Simulation summary

PET-OMat-S (machine-learned potential) gives L12 PtNi3 (space group #221) a volume of 12.1 Å³/atom.
PET-OMat-S (machine-learned potential) gives ordered Cr2As0.5P0.5 (space group #129) (SL with (m, n) = (2, 2)) (remark: not the ground state) an incompressibility of 136 GPa.
DFT-HSE06 gives ZrTaV4 (space group #216) (SL with (m, n) = (1, 1)) a ΔEf of 0.01 eV/atom.
PET-MAD-S 1.6 (machine-learned potential) predicts that A15 Mo3Ge has a ΔEf of -0.15 eV/atom. As measured, it has a formation enthalpy of -21 kJ/mol.
DFT-PBEsol gives CdZn2BiSb (space group #156) (SL with (m, n) = (3, 3)) a volume of 24.3 Å³/atom.
MVS predicts that Cu2AlFeS4 (space group #82) has a DOS within ~0.4 eV of EF of 0.249 states/eV per atom, a spin polarisation of the electronic states near the Fermi level of -26.95 % and a largest single-site spin moment (m_max) of 3.681 Bohr magnetons.
PET-OMAD-S (machine-learned potential) gives Hf2IrPdSi2 (space group #14) (SL with (m, n) = (2, 2)) a ΔEf of -1.07 eV/atom.
mBEEF predicts that ZrPdGa (space group #194) has a volume of 16.7 Å³/atom.
MACE-MPA-0 (machine-learned potential) predicts that CrTi2HfN4 (space group Cm) has a volume of 9.9 Å³/atom.
DFT-r2SCAN gives Mo2Ni3Pt3 (space group #166) (SL with (m, n) = (1, 1)) (remark: doubtful: it includes the strain energy of another functional's geometry) a ΔEf of 0.01 eV/atom.
DFT-PBEsol gives Al2PBi (space group #166) a DOS within ~0.4 eV of EF of 0.387 states/eV per atom.
PET-OMAD-S (machine-learned potential) gives Cu6InSn (space group P4/mmm) (1 + 1 superlattice) an incompressibility of 118 GPa.